Computed values

DFT-r2SCAN predicts that tetragonal vanadium carbide V<sub>4</sub>C (space group I4<sub>1</sub>/amd) has a formation enthalpy of -0.2 eV per atom.